Calculated properties

Within r2SCAN with spin–orbit coupling, mobile electrons in Al1 Bi3 O6 [Cmc2$_{1}$] is found to have a thermoelectric power (TEP) at 900 K with doping of 1e+18 per cubic centimetre of -730 μV K⁻¹, a thermoelectric power (TEP) at 900 K with doping of 1e+19 per cubic centimetre of -532 μV K⁻¹, a thermoelectric power (TEP) at 900 K with doping of 1e+20 per cubic centimetre of -334 μV K⁻¹ and a thermoelectric power (TEP) at 900 K with doping of 1e+21 per cubic centimetre of -141 μV K⁻¹.

Within r2SCAN with spin–orbit coupling, holes in MgAl2Si2 [P-3m1] (remark: The undoped crystal's own electrons and holes change the coefficient by 10 μV/K or more up to 10²¹ per cm³ at 300 K, up to 10²¹ at 600 K and up to 10²¹ at 900 K, and the second set's often at heavier doping and lower temperature too. Those values, of which some even have their sign reversed, hang on the overlap, and on giving electrons and holes the same relaxation time. r2SCAN can close a real gap. HSE06 gives these bands no gap) is found to have a thermoelectric power (TEP) at 300 K with doping of 1e+18 per cubic centimetre of -16 μV K⁻¹, a thermoelectric power (TEP) at 300 K with doping of 1e+19 per cubic centimetre of -15 μV K⁻¹, a thermoelectric power (TEP) at 300 K with doping of 1e+20 per cubic centimetre of -13 μV K⁻¹ and a thermoelectric power (TEP) at 300 K with doping of 1e+21 per cubic centimetre of 15 μV K⁻¹.

potassium chromium trifluoride [C2/m] was studied in r2SCAN+U and HSE06, where its ε(0) equals 7.0.

Within r2SCAN+U, Ni4 O5 Zn1 [C2/m] is found to have an ω$_{max}$ of 570 cm^-1, an ω$_{LO}$,max at Γ of 564 cm^-1, a phonon band centre of 314 cm^-1, a Debye temperature θ$_{D}$ from the average phonon frequency of 602 K, a largest phonon DOS gap of 0 cm^-1 and a zero-point energy (ZPE) of 58.3 meV/atom.

Sm3TaO7 [C2221] was studied in r2SCAN, where its second-order elastic constant C$_{44}$ equals 106 GPa, its second-order elastic constant C$_{55}$ equals 87.2 GPa and its second-order elastic constant C$_{66}$ equals 76.1 GPa.

ZnV3O7 [P-1] was studied in r2SCAN+U, where its ω$_{max}$ equals 747 cm^-1, its ω$_{LO}$,max at Γ equals 742 cm^-1, its phonon band centre equals 382 cm^-1, its Debye temperature θ$_{D}$ from the average phonon frequency equals 734 K, its largest phonon DOS gap equals 0 cm^-1 and its zero-point energy (ZPE) equals 71.1 meV/atom.

Ba3 Mg1 Mo2 O9 [C2] was studied in r2SCAN+U and HSE06, where its ω$_{LO}$,max equals 777 cm^-1.

ordered BeTe$_{0.6}$Se$_{0.4}$ [I$\bar{4}$m2] (temperature: 600 K) was studied in r2SCAN, where its lattice thermal conductivity along the a axis within a single 100 nm grain equals 12 W/(m K), its b-axis lattice thermal conductivity of a single 100 nm grain equals 12 W/(m K) and its grain-interior phonon thermal conductivity parallel to c at 100 nm grain size equals 5.2 W/(m K).

Au1 In3 O6 [P$\bar{1}$] (temperature: 600 K) was studied in r2SCAN, where its cubic-to-harmonic force ratio in percent at classical thermal displacements equals 21, its 100 × τ$_{4ph}$⁻¹/τ$_{total}$⁻¹ for heat-carrying modes equals 14 and its wave-like tunneling share of κ$_{L}$ in percent equals 13.

barium iron tantalate [Fm$\bar{3}$m] was studied in r2SCAN+U (remark: without LO-TO splitting), where its highest Γ-point phonon frequency equals 792 cm^-1.

calcium hexafluoroplatinate [R$\bar{3}$] was studied in r2SCAN (remark: without LO-TO splitting), where its highest Γ-point phonon frequency equals 621 cm^-1.

Hole carriers in As2 Ge2 Te5 [P$\bar{3}$m1] was studied in r2SCAN with spin–orbit coupling (remark: The undoped crystal's own electrons and holes change the coefficient by 10 μV/K or more up to 10¹⁸ per cm³ at 300 K, up to 10¹⁹ at 600 K and up to 10²⁰ at 900 K, and the second set's often at heavier doping and lower temperature too. Those values hang on the gap, and on giving electrons and holes the same relaxation time. r2SCAN usually makes a gap too narrow. HSE06 gives these bands a gap of 0.37 eV), where its thermoelectric power (TEP) at 300 K with doping of 1e+18 per cubic centimetre equals 395 μV K⁻¹, its thermoelectric power (TEP) at 300 K with doping of 1e+19 per cubic centimetre equals 289 μV K⁻¹, its thermoelectric power (TEP) at 300 K with doping of 1e+20 per cubic centimetre equals 146 μV K⁻¹ and its thermoelectric power (TEP) at 300 K with doping of 1e+21 per cubic centimetre equals 44 μV K⁻¹.

Within r2SCAN, O5 Ta1 V1 [P2$_{1}$/c] is found to have a mean on-site interatomic force constant (IFC) for Ta of 464 N/m, a mean on-site interatomic force constant (IFC) for V of 792 N/m and a mean on-site interatomic force constant (IFC) for O of 246 N/m.

Ba1 Co1 O6 Te1 [C2] was studied in r2SCAN+U, where its average phonon frequency of the Ba atoms equals 94 cm^-1, its average phonon frequency of the Co atoms equals 332 cm^-1, its average phonon frequency of the Te atoms equals 245 cm^-1 and its average phonon frequency of the O atoms equals 456 cm^-1.

Within r2SCAN, As2 Mg1 O8 Zn2 [P2$_{1}$/c] is found to have a mean on-site interatomic force constant (IFC) for Mg of 142 N/m, a mean on-site interatomic force constant (IFC) for Zn of 176 N/m, a mean on-site interatomic force constant (IFC) for As of 804 N/m and a mean on-site interatomic force constant (IFC) for O of 276 N/m.

Within r2SCAN with spin–orbit coupling, hole carriers in double perovskite Ba$_{2}$LuNbO$_{6}$ is found to have a maximum PF/τ at 300 K of 22 ×10¹⁰ W/(m K² s), a maximum PF/τ at 600 K of 41 ×10¹⁰ W/(m K² s) and a maximum PF/τ at 900 K of 46 ×10¹⁰ W/(m K² s).

Within r2SCAN, As1 Ca2 P1 Zn1 [Cmc2$_{1}$] is found to have an average phonon frequency of the Ca atoms of 177 cm^-1, an average phonon frequency of the Zn atoms of 134 cm^-1, an average phonon frequency of the As atoms of 149 cm^-1 and an average phonon frequency of the P atoms of 243 cm^-1.

Hole carriers in Bi2 Cu2 O2 S1 Te1 [P4mm] was studied in HSE06 with spin–orbit coupling, where its thermoelectric power (TEP) at 300 K with doping of 1e+18 per cubic centimetre equals 564 μV K⁻¹, its thermoelectric power (TEP) at 300 K with doping of 1e+19 per cubic centimetre equals 389 μV K⁻¹, its thermoelectric power (TEP) at 300 K with doping of 1e+20 per cubic centimetre equals 195 μV K⁻¹ and its thermoelectric power (TEP) at 300 K with doping of 1e+21 per cubic centimetre equals 50 μV K⁻¹.

Within r2SCAN+U and HSE06, orthorhombic LaFeO3 [Pnma] is found to have an ε(0) of 32.0.

Within r2SCAN, A15 V$_{3}$Rh (temperature: 300 K) is found to have a cubic-to-harmonic force ratio in percent at classical thermal displacements of 10, a 100 × τ$_{4ph}$⁻¹/τ$_{total}$⁻¹ for heat-carrying modes of 9 and a wave-like tunneling share of κ$_{L}$ in percent of 1.

Within r2SCAN with spin–orbit coupling, mobile electrons in Ca3 P4 [Fdd2] (remark: The undoped crystal's own electrons and holes change the coefficient by 10 μV/K or more up to 10¹⁸ per cm³ at 900 K, and the second set's often at heavier doping and lower temperature too. Those values hang on the gap, and on giving electrons and holes the same relaxation time. r2SCAN usually makes a gap too narrow. HSE06 gives these bands a gap of 1.47 eV) is found to have a thermoelectric power (TEP) at 900 K with doping of 1e+18 per cubic centimetre of -580 μV K⁻¹, a thermoelectric power (TEP) at 900 K with doping of 1e+19 per cubic centimetre of -500 μV K⁻¹, a thermoelectric power (TEP) at 900 K with doping of 1e+20 per cubic centimetre of -305 μV K⁻¹ and a thermoelectric power (TEP) at 900 K with doping of 1e+21 per cubic centimetre of -120 μV K⁻¹.

Ba1 O1 Te1 Zn1 [P6$_{3}$mc] was studied in r2SCAN+rVV10, where its 298 K rms displacement ⟨u_c²⟩^(1/2) of barium atoms equals 0.127 Å, its r.m.s. amplitude of thermal vibration of Ba transverse to the c-axis at T = 298 K equals 0.108 Å, its 298 K rms displacement ⟨u_c²⟩^(1/2) of zinc atoms equals 0.105 Å, its r.m.s. amplitude of thermal vibration of Zn transverse to the c-axis at T = 298 K equals 0.128 Å, its 298 K rms displacement ⟨u_c²⟩^(1/2) of oxygen atoms equals 0.106 Å and its r.m.s. amplitude of thermal vibration of O transverse to the c-axis at T = 298 K equals 0.122 Å.

Ag1 Sc1 Se2 [P2$_{1}$2$_{1}$2$_{1}$] was studied in r2SCAN, where its ε$_{∞}$ equals 9.64, its ionic contribution to the dielectric constant equals 12.0, its RI equals 3.10, its birefringence equals 0.125, its electronic zero-frequency reflectivity R(0) equals 0.263 and its electronic dipole polarizability equals 15.8 Å³ per formula unit.

Mobile electrons in Ge1 S4 Sc2 [Pnma] was studied in HSE06 with spin–orbit coupling, where its thermoelectric power (TEP) at 900 K with doping of 1e+18 per cubic centimetre equals -703 μV K⁻¹, its thermoelectric power (TEP) at 900 K with doping of 1e+19 per cubic centimetre equals -505 μV K⁻¹, its thermoelectric power (TEP) at 900 K with doping of 1e+20 per cubic centimetre equals -310 μV K⁻¹ and its thermoelectric power (TEP) at 900 K with doping of 1e+21 per cubic centimetre equals -132 μV K⁻¹.

Within r2SCAN, Mg1 Mn1 S4 Ti1 [Imma] (temperature: 300 K) (remark: metallic, and in good metals electrons carry most of the heat; the lattice part leaves out scattering by electrons, so may be too high) is found to have a lattice thermal conductivity along the a axis within a single 100 nm grain of 2.1 W/(m K), a b-axis lattice thermal conductivity of a single 100 nm grain of 1.7 W/(m K) and a grain-interior phonon thermal conductivity parallel to c at 100 nm grain size of 1.8 W/(m K).

Within HSE06 with spin–orbit coupling, hole carriers in calcium pyroborate [P2$_{1}$/c] is found to have a thermoelectric power (TEP) at 300 K with doping of 1e+18 per cubic centimetre of 710 μV K⁻¹, a thermoelectric power (TEP) at 300 K with doping of 1e+19 per cubic centimetre of 512 μV K⁻¹, a thermoelectric power (TEP) at 300 K with doping of 1e+20 per cubic centimetre of 314 μV K⁻¹ and a thermoelectric power (TEP) at 300 K with doping of 1e+21 per cubic centimetre of 118 μV K⁻¹.

Within r2SCAN, barium magnesium fluoride [Cmc2$_{1}$] (temperature: 300 K) is found to have an a-axis lattice thermal conductivity of 1.9 W/(m K), a lattice thermal conductivity along the b axis of 1.2 W/(m K) and a κ$_{L}$,c of 1.8 W/(m K).

YRhTeO6 [P-31c] was studied in r2SCAN, where its calculated energy band gap equals 2.60 eV.

Within HSE06 with spin–orbit coupling, hole carriers in Ba3 Cu2 Mg2 Sb4 [P$\bar{3}$m1] is found to have a highest power factor normalised by the relaxation time at 600 K with a Seebeck coefficient of magnitude no less than 100 microvolts per K of 5.0 ×10¹⁰ W/(m K² s) and a highest power factor normalised by the relaxation time at 900 K with a Seebeck coefficient of magnitude no less than 100 microvolts per K of 13 ×10¹⁰ W/(m K² s).

Within HSE06 with spin–orbit coupling, hole carriers in O7 P2 Rb2 Sr1 [C2/c] (remark: The holes are so heavy that they may hop rather than move in bands, which the calculation assumes) is found to have a thermoelectric power (TEP) at 300 K with doping of 1e+18 per cubic centimetre of 705 μV K⁻¹, a thermoelectric power (TEP) at 300 K with doping of 1e+19 per cubic centimetre of 506 μV K⁻¹, a thermoelectric power (TEP) at 300 K with doping of 1e+20 per cubic centimetre of 311 μV K⁻¹ and a thermoelectric power (TEP) at 300 K with doping of 1e+21 per cubic centimetre of 136 μV K⁻¹.

Within r2SCAN, Ir1 O6 Y3 [R$\bar{3}$] is found to have an Y RMS displacement per axis at 0 K of 0.035 Å, an Ir RMS displacement per axis at 0 K of 0.026 Å and an O RMS displacement per axis at 0 K of 0.055 Å.

rubidium tetracyanoborate [I4$_{1}$/a] was studied in r2SCAN (remark: The slope is steeper than 3 meV/K, far beyond any that we have tested, so it's doubtful), where its temperature coefficient of the conduction band edge at 300 K (fixed lattice) equals -1.37 meV/K, its ZPR_c at fixed lattice constants equals -533 meV and its CBM renormalization at 300 K without thermal expansion equals -830 meV.